Fe2Co2Ni (R3m) by SevenNet-l3i5 (machine-learned potential) => VRH shear modulus G 82.80 GPa, polycrystalline Young's modulus (Hill) 210.5 GPa, single-crystal elastic constant C11 345.4 GPa, single-crystal elastic constant C12 114.2 GPa, single-crystal elastic constant C13 28.00 GPa, single-crystal elastic constant C33 354.6 GPa
TiZr2NbN2 (Amm2) by r²SCAN => DOS near E_F (about ±0.2 eV) 0.429 states/eV per atom